First-principles data

Within hybrid DFT (HSE06), Mo₂BC (Amm2) is found to have a N(E) within ~0.2 eV of EF of 0.374 states/eV per atom, an average Fermi velocity of 7.362 10⁵ m/s, a GH of 150.4 GPa, an aggregate Young's modulus Y (VRH) of 395.2 GPa, a polycrystalline Poisson's ratio ν (Hill average) of 0.314 and a speed of sound (longitudinal, polycrystalline) of 7.838 km s⁻¹. When Mo2BC (orthorhombic, Cmcm) is measured, the Young's modulus is 460 GPa.